According to LAK, orthorhombic LuCoC<sub>2</sub> (Amm2) has an E<sub>f</sub> of -0.17 eV atom⁻¹. As measured, Sr(N3)2 (Fddd) has a static permittivity of 8.3. According to r2SCANh, orthorhombic Sr(N<sub>3</sub>)<sub>2</sub> (Fddd) has a static k value of 6.1.